| Compound | Space group | Theory | Energy relative to the P1 phase [meV atom⁻¹] |
|---|---|---|---|
| stishovite (SiO2) | P42/mnm | DFT (PBE) | 118.7 |